{"formula": "orthorhombic Na2Li3FeO4", "sg": "Pnnm, No. 58", "case": "for T = 300 K", "xc": "r²SCAN+U", "lattice thermal conductivity κL [W/m·K]": 2.6, "kL (no isotope scattering) [W/m·K]": 2.7, "lattice thermal conductivity at a grain size of 100 nm [W/m·K]": 2.1, "thermal diffusivity of the lattice [mm²/s]": 0.88, "heat capacity at constant volume (Cv) [MJ/(m³ K)]": 3.00, "heat-capacity-weighted relative anharmonic linewidth (% of phonon frequency)": 5.1}
{"formula": "rhombohedral Ca3IrO6", "sg": "R-3, No. 148", "case": "for T = 600 K", "xc": "DFT (r2SCAN)", "κ_lat (a axis) [W/m·K]": 3.9, "lattice contribution to the b-axis thermal conductivity [W/m·K]": 3.9, "κL,c [W/m·K]": 3.5}
{"formula": "tetragonal ordered Ba0.75Sr0.25F2", "sg": "I4/mmm, No. 139", "case": "for T = 300 K", "xc": "DFT (r2SCAN)", "lattice thermal conductivity κL [W/m·K]": 4.9, "kL (no isotope scattering) [W/m·K]": 5.0, "lattice thermal conductivity at a grain size of 100 nm [W/m·K]": 3.1, "thermal diffusivity of the lattice [mm²/s]": 2.4, "heat capacity at constant volume (Cv) [MJ/(m³ K)]": 2.03, "heat-capacity-weighted relative anharmonic linewidth (% of phonon frequency)": 2.8}
{"formula": "monoclinic YAl7N8", "sg": "Cm, No. 8", "case": "for T = 300 K", "xc": "DFT (r2SCAN)", "κ_lat (a axis) [W/m·K]": 40, "lattice contribution to the b-axis thermal conductivity [W/m·K]": 43, "κL,c [W/m·K]": 41}
{"formula": "hexagonal niobium disilicide", "case": "for T = 600 K", "xc": "DFT (r2SCAN)", "remark": "metallic, and in good metals electrons carry most of the heat; by r2SCAN, their part is 24 W/(m K) at 300 K; the lattice part leaves out scattering by electrons, so may be too high", "lattice thermal conductivity κL [W/m·K]": 11, "kL (no isotope scattering) [W/m·K]": 11, "lattice thermal conductivity at a grain size of 100 nm [W/m·K]": 7.5, "thermal diffusivity of the lattice [mm²/s]": 4.0, "heat capacity at constant volume (Cv) [MJ/(m³ K)]": 2.74, "heat-capacity-weighted relative anharmonic linewidth (% of phonon frequency)": 0.67}
{"formula": "chalcopyrite GaSb0.5As0.5", "case": "for T = 600 K", "xc": "r²SCAN+rVV10", "lattice thermal conductivity κL [W/m·K]": 9.8, "kL (no isotope scattering) [W/m·K]": 9.8, "lattice thermal conductivity at a grain size of 100 nm [W/m·K]": 5.1, "thermal diffusivity of the lattice [mm²/s]": 6.1, "heat capacity at constant volume (Cv) [MJ/(m³ K)]": 1.61, "heat-capacity-weighted relative anharmonic linewidth (% of phonon frequency)": 1.2}
{"formula": "tetragonal CsKCa2Sb2", "sg": "P4mm, No. 99", "case": "for T = 300 K", "xc": "r²SCAN+rVV10", "lattice thermal conductivity κL [W/m·K]": 1.0, "kL (no isotope scattering) [W/m·K]": 1.0, "lattice thermal conductivity at a grain size of 100 nm [W/m·K]": 0.81, "thermal diffusivity of the lattice [mm²/s]": 1.0, "heat capacity at constant volume (Cv) [MJ/(m³ K)]": 0.99, "heat-capacity-weighted relative anharmonic linewidth (% of phonon frequency)": 3.6}
{"formula": "matlockite-type calcium hydride bromide", "case": "for T = 600 K", "xc": "r²SCAN+rVV10", "lattice thermal conductivity κL [W/m·K]": 2.0, "kL (no isotope scattering) [W/m·K]": 2.0, "lattice thermal conductivity at a grain size of 100 nm [W/m·K]": 1.7, "thermal diffusivity of the lattice [mm²/s]": 1.1, "heat capacity at constant volume (Cv) [MJ/(m³ K)]": 1.89, "heat-capacity-weighted relative anharmonic linewidth (% of phonon frequency)": 6.4}
{"formula": "trigonal SrAlSiH", "sg": "P3m1, No. 156", "case": "for T = 300 K", "xc": "DFT (r2SCAN)", "κ_lat (a axis) [W/m·K]": 11, "lattice contribution to the b-axis thermal conductivity [W/m·K]": 11, "κL,c [W/m·K]": 6.8}
{"formula": "rhombohedral Sr6YGa(BO3)6", "sg": "R-3, No. 148", "case": "for T = 600 K", "xc": "DFT (r2SCAN)", "κ_lat (a axis) [W/m·K]": 1.3, "lattice contribution to the b-axis thermal conductivity [W/m·K]": 1.3, "κL,c [W/m·K]": 1.5}
{"formula": "clinopyroxene CaMnGe2O6", "case": "for T = 300 K", "xc": "r²SCAN+U", "κ_lat (a axis) [W/m·K]": 4.4, "lattice contribution to the b-axis thermal conductivity [W/m·K]": 3.3, "κL,c [W/m·K]": 6.0}
{"formula": "monoclinic MnGaIrO6", "sg": "C2/c, No. 15", "case": "for T = 300 K", "xc": "r²SCAN+U", "κ_lat (a axis) [W/m·K]": 11, "lattice contribution to the b-axis thermal conductivity [W/m·K]": 12, "κL,c [W/m·K]": 8.2}
{"formula": "monoclinic CdSbP", "sg": "C2, No. 5", "case": "for T = 300 K", "xc": "r²SCAN+rVV10", "κ_lat (a axis) [W/m·K]": 3.3, "lattice contribution to the b-axis thermal conductivity [W/m·K]": 2.2, "κL,c [W/m·K]": 2.5}
{"formula": "monoclinic Ca2MnN3", "sg": "C2/c, No. 15", "case": "for T = 300 K", "xc": "DFT (r2SCAN)", "κ_lat (a axis) [W/m·K]": 2.1, "lattice contribution to the b-axis thermal conductivity [W/m·K]": 2.4, "κL,c [W/m·K]": 2.4}
{"formula": "orthorhombic magnesium heptaboride (MgB7)", "sg": "Imma, No. 74", "case": "for T = 600 K", "xc": "DFT (r2SCAN)", "κ_lat (a axis) [W/m·K]": 6.9, "lattice contribution to the b-axis thermal conductivity [W/m·K]": 4.1, "κL,c [W/m·K]": 6.4}
{"formula": "Mg2CdZnS4", "sg": "I-42m", "case": "at 300 K", "xc": "DFT (r2SCAN)", "lattice thermal conductivity κL [W/m·K]": 10, "kL (no isotope scattering) [W/m·K]": 10, "lattice thermal conductivity at a grain size of 100 nm [W/m·K]": 4.6, "thermal diffusivity of the lattice [mm²/s]": 6.1, "heat capacity at constant volume (Cv) [MJ/(m³ K)]": 1.65, "heat-capacity-weighted relative anharmonic linewidth (% of phonon frequency)": 1.2}
{"formula": "BaCa2(CO3)2F2", "sg": "Cmcm", "case": "at 600 K", "xc": "DFT (r2SCAN)", "lattice thermal conductivity κL [W/m·K]": 1.3, "kL (no isotope scattering) [W/m·K]": 1.3, "lattice thermal conductivity at a grain size of 100 nm [W/m·K]": 1.2, "thermal diffusivity of the lattice [mm²/s]": 0.47, "heat capacity at constant volume (Cv) [MJ/(m³ K)]": 2.71, "heat-capacity-weighted relative anharmonic linewidth (% of phonon frequency)": 7.4}
{"formula": "rhombohedral BiRhO3", "sg": "R3c, No. 161", "case": "for T = 300 K", "xc": "DFT (r2SCAN)", "κ_lat (a axis) [W/m·K]": 9.7, "lattice contribution to the b-axis thermal conductivity [W/m·K]": 9.7, "κL,c [W/m·K]": 10}
{"formula": "monoclinic RbV5S8", "sg": "Cm, No. 8", "case": "for T = 600 K", "xc": "DFT (r2SCAN)", "lattice thermal conductivity κL [W/m·K]": 2.1, "kL (no isotope scattering) [W/m·K]": 2.1, "lattice thermal conductivity at a grain size of 100 nm [W/m·K]": 1.7, "thermal diffusivity of the lattice [mm²/s]": 0.95, "heat capacity at constant volume (Cv) [MJ/(m³ K)]": 2.16, "heat-capacity-weighted relative anharmonic linewidth (% of phonon frequency)": 3.0}
{"formula": "rhombohedral NdOF", "sg": "R-3m", "case": "at 300 K", "xc": "DFT (r2SCAN)", "lattice thermal conductivity κL [W/m·K]": 8.0, "kL (no isotope scattering) [W/m·K]": 8.1, "lattice thermal conductivity at a grain size of 100 nm [W/m·K]": 5.2, "thermal diffusivity of the lattice [mm²/s]": 3.4, "heat capacity at constant volume (Cv) [MJ/(m³ K)]": 2.36, "heat-capacity-weighted relative anharmonic linewidth (% of phonon frequency)": 2.1}
{"formula": "tetragonal Sr5Au2O8", "sg": "I4/mmm, No. 139", "case": "for T = 600 K", "xc": "DFT (r2SCAN)", "κ_lat (a axis) [W/m·K]": 2.4, "lattice contribution to the b-axis thermal conductivity [W/m·K]": 2.4, "κL,c [W/m·K]": 2.6}
{"formula": "monoclinic SiPN3", "sg": "P21, No. 4", "case": "for T = 300 K", "xc": "DFT (r2SCAN)", "lattice thermal conductivity κL [W/m·K]": 110, "kL (no isotope scattering) [W/m·K]": 110, "lattice thermal conductivity at a grain size of 100 nm [W/m·K]": 36, "thermal diffusivity of the lattice [mm²/s]": 58, "heat capacity at constant volume (Cv) [MJ/(m³ K)]": 1.96, "heat-capacity-weighted relative anharmonic linewidth (% of phonon frequency)": 0.33}
{"formula": "tetragonal CaLa2S2F4", "sg": "I4/mmm, No. 139", "case": "for T = 600 K", "xc": "DFT (r2SCAN)", "κ_lat (a axis) [W/m·K]": 2.2, "lattice contribution to the b-axis thermal conductivity [W/m·K]": 2.2, "κL,c [W/m·K]": 1.4}
{"formula": "beta-lutetium disilicate", "case": "for T = 600 K", "xc": "DFT (r2SCAN)", "lattice thermal conductivity κL [W/m·K]": 4.4, "kL (no isotope scattering) [W/m·K]": 4.4, "lattice thermal conductivity at a grain size of 100 nm [W/m·K]": 3.1, "thermal diffusivity of the lattice [mm²/s]": 1.5, "heat capacity at constant volume (Cv) [MJ/(m³ K)]": 2.92, "heat-capacity-weighted relative anharmonic linewidth (% of phonon frequency)": 3.8}
{"formula": "orthorhombic KPrF4", "sg": "Pnma, No. 62", "case": "for T = 300 K", "xc": "DFT (r2SCAN)", "lattice thermal conductivity κL [W/m·K]": 2.6, "kL (no isotope scattering) [W/m·K]": 2.6, "lattice thermal conductivity at a grain size of 100 nm [W/m·K]": 2.1, "thermal diffusivity of the lattice [mm²/s]": 1.1, "heat capacity at constant volume (Cv) [MJ/(m³ K)]": 2.42, "heat-capacity-weighted relative anharmonic linewidth (% of phonon frequency)": 3.1}
{"formula": "monoclinic BaSiS3", "sg": "C2/c, No. 15", "case": "for T = 300 K", "xc": "r²SCAN+rVV10", "lattice thermal conductivity κL [W/m·K]": 1.1, "kL (no isotope scattering) [W/m·K]": 1.2, "lattice thermal conductivity at a grain size of 100 nm [W/m·K]": 0.75, "thermal diffusivity of the lattice [mm²/s]": 0.93, "heat capacity at constant volume (Cv) [MJ/(m³ K)]": 1.24, "heat-capacity-weighted relative anharmonic linewidth (% of phonon frequency)": 3.4}
{"formula": "orthorhombic CsHoSiS4", "sg": "P212121, No. 19", "case": "for T = 300 K", "xc": "r²SCAN+rVV10", "lattice thermal conductivity κL [W/m·K]": 1.0, "kL (no isotope scattering) [W/m·K]": 1.0, "lattice thermal conductivity at a grain size of 100 nm [W/m·K]": 0.86, "thermal diffusivity of the lattice [mm²/s]": 0.74, "heat capacity at constant volume (Cv) [MJ/(m³ K)]": 1.40, "heat-capacity-weighted relative anharmonic linewidth (% of phonon frequency)": 2.1}
{"formula": "monoclinic Ca2MgN2", "sg": "P21/c, No. 14", "case": "for T = 600 K", "xc": "DFT (r2SCAN)", "lattice thermal conductivity κL [W/m·K]": 3.6, "kL (no isotope scattering) [W/m·K]": 3.6, "lattice thermal conductivity at a grain size of 100 nm [W/m·K]": 2.9, "thermal diffusivity of the lattice [mm²/s]": 1.4, "heat capacity at constant volume (Cv) [MJ/(m³ K)]": 2.51, "heat-capacity-weighted relative anharmonic linewidth (% of phonon frequency)": 5.6}
{"formula": "monoclinic chromous fluoride (CrF2)", "sg": "P21/c, No. 14", "case": "for T = 300 K", "xc": "r²SCAN+U", "κ_lat (a axis) [W/m·K]": 4.0, "lattice contribution to the b-axis thermal conductivity [W/m·K]": 4.5, "κL,c [W/m·K]": 8.9}
{"formula": "hexagonal ordered W0.75Mo0.25Se2", "sg": "P-6m2, No. 187", "case": "for T = 600 K", "xc": "r²SCAN+rVV10", "lattice thermal conductivity κL [W/m·K]": 18, "kL (no isotope scattering) [W/m·K]": 19, "lattice thermal conductivity at a grain size of 100 nm [W/m·K]": 10, "thermal diffusivity of the lattice [mm²/s]": 9.4, "heat capacity at constant volume (Cv) [MJ/(m³ K)]": 1.96, "heat-capacity-weighted relative anharmonic linewidth (% of phonon frequency)": 0.51}
{"formula": "SrGaS3", "sg": "P-1", "case": "at 300 K", "xc": "DFT (r2SCAN)", "κ_lat (a axis) [W/m·K]": 1.6, "lattice contribution to the b-axis thermal conductivity [W/m·K]": 2.1, "κL,c [W/m·K]": 2.2}
{"formula": "monoclinic CuInMo2O8", "sg": "C2/c, No. 15", "case": "for T = 300 K", "xc": "DFT (r2SCAN)", "lattice thermal conductivity κL [W/m·K]": 3.3, "kL (no isotope scattering) [W/m·K]": 3.3, "lattice thermal conductivity at a grain size of 100 nm [W/m·K]": 2.7, "thermal diffusivity of the lattice [mm²/s]": 1.2, "heat capacity at constant volume (Cv) [MJ/(m³ K)]": 2.75, "heat-capacity-weighted relative anharmonic linewidth (% of phonon frequency)": 2.7}